Calculated properties

The Lu_Hf–Ti_Hf complex in monoclinic hafnia [#14] (charge +2, spin 3/2, about C1 symmetry, nucleus: O with 2 Hf at 2.12 to 2.23 Å and 1 Lu at 2.29 Å, 5.08 Å from the atom with the most spin) was studied in r2SCAN on HSE06 geometries, where its ¹⁷O quadrupolar coupling constant C_Q equals -11.0 MHz and its net unpaired spin inside the atomic Voronoi polyhedron equals 0.657 electrons. Within r2SCAN on HSE06 geometries, the C_O–Si_Zr complex in monoclinic zirconium dioxide (charge +1, spin 1/2, on the O site with 4 Zr at a mean 2.21 Å, about C1 symmetry, nucleus: O with 3 Zr at 2.06 to 2.18 Å, 2.86 Å from the atom with the most spin) (remark: this charge is never the stable one) is found to have a ¹⁷O quadrupolar coupling constant C_Q of 0.93 MHz and a net unpaired spin inside the atomic Voronoi polyhedron of 0.011 electrons. Within DD-PBE0 on HSE06 geometries, the Ta_Hf–V_O complex in HfZrO₄ (HZO) [#7] (polar orthorhombic phase, Hf and Zr in alternate (001) planes, charge -2, spin 1/2, on the O site with 1 Hf and 2 Zr at a mean 2.11 Å, about C1 symmetry, nucleus: O with 1 Hf at 2.05 Å, 1 Ta at 2.12 Å and 1 Zr at 2.15 Å, 2.12 Å from the atom with the most spin) (remark: the sign means little, as η is near 1) is found to have a ¹⁷O quadrupolar coupling constant C_Q of -2.03 MHz. A Rh_Zn center in ZnO (zinc(II) oxide) (charge +1, spin 1, about C3v symmetry, nucleus: O with 3 Zn at 1.98 Å and 1 Rh at 2.08 Å, 2.08 Å from the atom with the most spin) was studied in r2SCAN on HSE06 geometries, where its ¹⁷O quadrupolar coupling constant C_Q equals -2.50 MHz and its net unpaired spin inside the atomic Voronoi polyhedron equals -0.027 electrons. A Cu_Ge center in rutile germania (charge +1, spin 2, about C2v symmetry, nucleus: O with 2 Ge at 1.83 to 1.87 Å and 1 Cu at 1.90 Å, 1.9 Å from the atom with the most spin, mean of 2 alike) was studied in r2SCAN on HSE06 geometries (remark: not a gapped ground state in this method), where its ¹⁷O quadrupolar coupling constant C_Q equals 7.89 MHz and its net unpaired spin inside the atomic Voronoi polyhedron equals 0.167 electrons. N on O's site next to Na on Mg's site in MgO [Fm-3m] (charge +1, spin 1/2, about Cs symmetry, nucleus: O with 6 Mg at 2.09 to 2.17 Å, 2.7 Å from the atom with the most spin, mean of 2 alike) was studied in r2SCAN on HSE06 geometries (remark: this charge is never the stable one; the sign means little, as η is near 1), where its ¹⁷O quadrupolar coupling constant C_Q equals 0.80 MHz. Within r2SCAN on HSE06 geometries, the F_O–Zr_Al complex in α-aluminum oxide [#167] (charge +1, spin 1/2, about C1 symmetry, nucleus: O with 4 Al at 1.89 to 2.02 Å, 3.04 Å from the atom with the most spin) is found to have a ¹⁷O quadrupolar coupling constant C_Q of 2.42 MHz and a net unpaired spin inside the atomic Voronoi polyhedron of 0.013 electrons. Within r2SCAN on HSE06 geometries, a Ni_Ti center in antiferrodistortive STO (charge -1, spin 1/2, about C1 symmetry, nucleus: O with 1 Ti at 1.91 Å, 1 Ni at 1.94 Å and 4 Sr at 2.66 to 2.79 Å, 1.94 Å from the atom with the most spin) (remark: some of the distortion may be the host's own) is found to have a ¹⁷O quadrupolar coupling constant C_Q of -4.70 MHz and a net unpaired spin inside the atomic Voronoi polyhedron of -0.011 electrons. Within r2SCAN on HSE06 geometries, Li on Ga's site next to N on O's site in beta-Ga2O3 [C2/m] (charge 0, spin 1/2, on the O site with 3 Ga at a mean 1.91 Å and the Ga site with 6 O at a mean 2.00 Å, about C1 symmetry, nucleus: O with 3 Ga at 1.83 to 1.99 Å, 2.63 Å from the atom with the most spin) is found to have a ¹⁷O quadrupolar coupling constant C_Q of 4.97 MHz and a net unpaired spin inside the atomic Voronoi polyhedron of 0.024 electrons. Within DD-PBE0 on HSE06 geometries, the Mg_Ti–V_O complex in rutile (titania) (charge -1, spin 1/2, about C1 symmetry, nucleus: O with 3 Ti at 1.88 to 2.04 Å, 2.04 Å from the atom with the most spin, mean of 2 alike) (remark: the sign means little, as η is near 1) is found to have a ¹⁷O quadrupolar coupling constant C_Q of 1.15 MHz. The Ga_Si–Ge_Si complex in alpha-quartz silicon dioxide (charge +1, spin 1, about C1 symmetry, nucleus: O with 1 Si at 1.70 Å and 1 Ga at 1.90 Å, 2.84 Å from the atom with the most spin) was studied in r2SCAN on HSE06 geometries, where its ¹⁷O quadrupolar coupling constant C_Q equals -8.37 MHz and its net unpaired spin inside the atomic Voronoi polyhedron equals 0.617 electrons. The Si_Hf–V_Hf complex in HfSiO₄ (hafnium orthosilicate) [#141] (charge -1, spin 1/2, about C1 symmetry, nucleus: O with 1 Si at 1.63 Å and 2 Hf at 2.11 to 2.32 Å, 2.78 Å from the atom with the most spin) was studied in r2SCAN on HSE06 geometries, where its ¹⁷O quadrupolar coupling constant C_Q equals 2.73 MHz and its net unpaired spin inside the atomic Voronoi polyhedron equals 0.033 electrons.